Ni$_{3}$PdCo$_{4}$ (010) (space group C2/m), 5.0 Å thick; r2SCAN; surface energy γ: 2.3 J/m2
perovskite NiGdO$_{3}$ (100) (space group Pnma), 5.5 Å thick; r2SCAN; surface energy γ: 1.4 J/m2
Ni$_{3}$Ge (100) (space group I4/mmm), 5.4 Å thick; HISS (remark: doubtful: it includes the strain energy of another functional's geometry); surface energy γ: 2.0 J/m2
SmH$_{2}$ (110) (space group Fm$\bar{3}$m), 9.6 Å thick; MACE-MPA-0 (machine-learned potential); surface energy γ: 1.0 J/m2